Crystal, Space group, Functional, Result
Ca2InIrO6, P21/c, r2SCAN, electron DOS effective mass 4.6 m_0; conduction-band effective DOS at 300 K 2.5e+20 cm^-3; energy distance to the next-lowest conduction band with the same spin orientation 0.01 eV; hole effective mass m_p* 4.0 m_0; density of states effective mass of holes 5.7 m_0; valence band effective density of states N_v at 300 K 3.4e+20 cm^-3
AcAgF4, P4/mmm, r2SCAN, electron DOS effective mass 0.52 m_0; conduction-band effective DOS at 300 K 9.4e+18 cm^-3; energy of the next conduction band above the lowest one 2.91 eV; hole effective mass m_p* 8.3 m_0; density of states effective mass of holes 27 m_0; valence band effective density of states N_v at 300 K 3.5e+21 cm^-3
AsCaLaSe, R3m, r²SCAN+rVV10, electron DOS effective mass 0.97 m_0; conduction-band effective DOS at 300 K 2.4e+19 cm^-3; energy of the next conduction band above the lowest one 1.84 eV; hole effective mass m_p* 0.91 m_0; density of states effective mass of holes 1.3 m_0; valence band effective density of states N_v at 300 K 3.9e+19 cm^-3
FFeO3Te, P21/c, r²SCAN+U, electron DOS effective mass 16 m_0; conduction-band effective DOS at 300 K 1.6e+21 cm^-3; energy distance to the next-lowest conduction band with the same spin orientation 0.00 eV; hole effective mass m_p* 4.7 m_0; density of states effective mass of holes 6.9 m_0; valence band effective density of states N_v at 300 K 4.5e+20 cm^-3
C7H20Cl3CoN4O5, Pc, r²SCAN+rVV10, electron DOS effective mass 9.0 m_0; conduction-band effective DOS at 300 K 6.8e+20 cm^-3; energy of the next conduction band above the lowest one 0.00 eV; hole effective mass m_p* 9.8 m_0; density of states effective mass of holes 14 m_0; valence band effective density of states N_v at 300 K 1.3e+21 cm^-3
C5H16CrN2O4, P-1, r²SCAN+rVV10, electron DOS effective mass 15 m_0; conduction-band effective DOS at 300 K 1.4e+21 cm^-3; energy of the next conduction band above the lowest one 0.00 eV; hole effective mass m_p* 20 m_0; density of states effective mass of holes 17 m_0; valence band effective density of states N_v at 300 K 1.7e+21 cm^-3
C9H10ClF2NPd, P-1, r²SCAN+rVV10, electron DOS effective mass 11 m_0; conduction-band effective DOS at 300 K 9.4e+20 cm^-3; energy of the next conduction band above the lowest one 0.00 eV; hole effective mass m_p* 20 m_0; density of states effective mass of holes 15 m_0; valence band effective density of states N_v at 300 K 1.4e+21 cm^-3
Li2O6TeZr, R3, r2SCAN, electron DOS effective mass 1.7 m_0; conduction-band effective DOS at 300 K 5.5e+19 cm^-3; energy of the next conduction band above the lowest one 2.09 eV; hole effective mass m_p* 3.6 m_0; density of states effective mass of holes 12 m_0; valence band effective density of states N_v at 300 K 1.1e+21 cm^-3
BaAg2O2, I41/amd, r2SCAN, electron DOS effective mass 1.4 m_0; conduction-band effective DOS at 300 K 4e+19 cm^-3; energy of the next conduction band above the lowest one 0.35 eV; hole effective mass m_p* 1.6 m_0; density of states effective mass of holes 2.6 m_0; valence band effective density of states N_v at 300 K 1.1e+20 cm^-3
CaCoF5, Cm, r²SCAN+U, electron DOS effective mass 43 m_0; conduction-band effective DOS at 300 K 7e+21 cm^-3; energy distance to the next-lowest conduction band with the same spin orientation 0.08 eV; hole effective mass m_p* 31 m_0; density of states effective mass of holes 23 m_0; valence band effective density of states N_v at 300 K 2.8e+21 cm^-3
Ag3NbTe2S2, Cmm2, r²SCAN+rVV10, electron DOS effective mass 1.3 m_0; conduction-band effective DOS at 300 K 3.7e+19 cm^-3; energy of the next conduction band above the lowest one 0.36 eV; hole effective mass m_p* 0.56 m_0; density of states effective mass of holes 0.60 m_0; valence band effective density of states N_v at 300 K 1.2e+19 cm^-3
C12H18Dy2N2NiO20, P-1, r²SCAN+U+rVV10, electron DOS effective mass 16 m_0; conduction-band effective DOS at 300 K 1.7e+21 cm^-3; energy distance to the next-lowest conduction band with the same spin orientation 0.32 eV; energy of the opposite-spin conduction band minimum above the CBM 0.00 eV; hole effective mass m_p* 11 m_0; density of states effective mass of holes 7.1 m_0
Fr2I3K, P-3m1, r²SCAN+rVV10, electron DOS effective mass 0.33 m_0; conduction-band effective DOS at 300 K 4.7e+18 cm^-3; energy of the next conduction band above the lowest one 1.22 eV; hole effective mass m_p* 4.2 m_0; density of states effective mass of holes 5.5 m_0; valence band effective density of states N_v at 300 K 3.2e+20 cm^-3
K2OsBr6, C2/m, r²SCAN+rVV10, electron DOS effective mass 6.3 m_0; conduction-band effective DOS at 300 K 4e+20 cm^-3; energy distance to the next-lowest conduction band with the same spin orientation 0.00 eV; hole effective mass m_p* 2.2 m_0; density of states effective mass of holes 3.5 m_0; valence band effective density of states N_v at 300 K 1.6e+20 cm^-3
CrO8SbSc2, Cmmm, r²SCAN+U, electron DOS effective mass 2.4 m_0; conduction-band effective DOS at 300 K 9e+19 cm^-3; energy distance to the next-lowest conduction band with the same spin orientation 0.41 eV; energy of the opposite-spin conduction band minimum above the CBM 1.24 eV; hole effective mass m_p* 2.0 m_0; density of states effective mass of holes 1.3 m_0
C7H5Cl5OTi, P-1, r²SCAN+rVV10, electron DOS effective mass 10 m_0; conduction-band effective DOS at 300 K 8.1e+20 cm^-3; energy of the next conduction band above the lowest one 0.00 eV; hole effective mass m_p* 9.2 m_0; density of states effective mass of holes 8.5 m_0; valence band effective density of states N_v at 300 K 6.2e+20 cm^-3
FeGa4MgO8, Cm, r²SCAN+U, electron DOS effective mass 0.28 m_0; conduction-band effective DOS at 300 K 3.6e+18 cm^-3; energy distance to the next-lowest conduction band with the same spin orientation 2.27 eV; hole effective mass m_p* 22 m_0; density of states effective mass of holes 17 m_0; valence band effective density of states N_v at 300 K 1.8e+21 cm^-3
AsCl2S4Tl5, Amm2, r²SCAN+rVV10, electron DOS effective mass 0.80 m_0; conduction-band effective DOS at 300 K 1.8e+19 cm^-3; energy of the next conduction band above the lowest one 0.65 eV; hole effective mass m_p* 0.71 m_0; density of states effective mass of holes 0.76 m_0; valence band effective density of states N_v at 300 K 1.7e+19 cm^-3
F6Tl2W, P21/c, r²SCAN+U, electron DOS effective mass 13 m_0; conduction-band effective DOS at 300 K 1.2e+21 cm^-3; energy distance to the next-lowest conduction band with the same spin orientation 0.00 eV; energy of the opposite-spin conduction band minimum above the CBM 0.72 eV; hole effective mass m_p* 10 m_0; density of states effective mass of holes 6.0 m_0
AcCs3La2Se6, C2/m, r²SCAN+rVV10, electron DOS effective mass 1.3 m_0; conduction-band effective DOS at 300 K 3.8e+19 cm^-3; energy of the next conduction band above the lowest one 0.29 eV; hole effective mass m_p* 1.3 m_0; density of states effective mass of holes 2.7 m_0; valence band effective density of states N_v at 300 K 1.1e+20 cm^-3
Ca2CoIrO6, P21/c, r²SCAN+U, electron DOS effective mass 7.5 m_0; conduction-band effective DOS at 300 K 5.2e+20 cm^-3; energy distance to the next-lowest conduction band with the same spin orientation 0.00 eV; hole effective mass m_p* 7.0 m_0; density of states effective mass of holes 8.9 m_0; valence band effective density of states N_v at 300 K 6.7e+20 cm^-3
C17H15N3OS, P-1, r²SCAN+rVV10, electron DOS effective mass 6.7 m_0; conduction-band effective DOS at 300 K 4.4e+20 cm^-3; energy of the next conduction band above the lowest one 0.13 eV; hole effective mass m_p* 14 m_0; density of states effective mass of holes 9.6 m_0; valence band effective density of states N_v at 300 K 7.5e+20 cm^-3
Cu2VO3(AsO4), Cm, r2SCAN, electron DOS effective mass 8.4 m_0; conduction-band effective DOS at 300 K 6.1e+20 cm^-3; energy distance to the next-lowest conduction band with the same spin orientation 0.12 eV; hole effective mass m_p* 5.0 m_0; density of states effective mass of holes 8.0 m_0; valence band effective density of states N_v at 300 K 5.6e+20 cm^-3
Br2I2PbTl2, I4/mmm, r²SCAN+rVV10, electron DOS effective mass 1.7 m_0; conduction-band effective DOS at 300 K 5.4e+19 cm^-3; energy of the next conduction band above the lowest one 0.00 eV; hole effective mass m_p* 0.30 m_0; density of states effective mass of holes 0.57 m_0; valence band effective density of states N_v at 300 K 1.1e+19 cm^-3